DFT results

Br bound to the Si vacancy in Ti₅Si₃ (P6₃/mcm) (9 Ti and 2 Si around the bromine atom) was studied in r2SCAN meta-GGA, where its nearest Br–Ti separation equals 2.58 angstrom, its nearest Br–Si separation equals 3.15 angstrom and its off-center displacement of Br from the vacancy at the nearest ideal Si site equals 0.09 angstrom.